Computed values

Sc2InAlN4 (No. 10), -1.5% biaxial strain in the (001) plane by HSE -> calculated smallest direct gap 2.618 eV